First-principles data

When CdIn2La3Mg3Sc3 (Imm2, No. 44) is calculated with DFT-HSE06, the electronic DOS in a window of about ±0.4 eV centered on the Fermi energy is 0.625 states/eV per atom and the enthalpy of mixing ΔH_mix from the F-43m end members MgLaScIn and MgLaScCd is -4.102 meV/atom.

When Ta2NiAu (P4mm) is calculated with SevenNet-0 (machine-learned potential) (remark: doubtful: it relaxed to a cell whose proportions differ from the given one's by over 8%), the bulk modulus B_0 is 203 GPa.